Simulation summary

1. CrZn4 (I4/m), (110) surface, 12.6 Å film: GGA-PBEsol work function 4.14 eV
2. (110) monoclinic Pd7In3 surface (C2/m), 7.8 Å thick film: r2SCAN+SOC work function 4.47 eV
3. (110) tetragonal TiNb4Mo5 surface (P4/mmm), 4.5 Å thick film: r2SCAN+rVV10+SOC work function 4.53 eV
4. (010) monoclinic Sr2Ni2Sn2N surface (C2/m), 6.2 Å thick film: GGA-PBEsol work function 3.57 eV